Simulation summary

## monoclinic hafnium dioxide (P21/c), Hf-site Nb adjacent to Hf-site Ba
DFT-r2SCAN results
metastable transition level above valence band (0/-1): 0.72 eV

## monoclinic ordered Hf0.5Zr0.5O2 (Pc), Hf-site Ta adjacent to Hf-site Sc, an ordered alloy
DFT-r2SCAN results
remark: some electrons of Sc_Hf–Ta_Hf(-4) may be the host's own
metastable transition level above valence band (-3/-4): 4.33 eV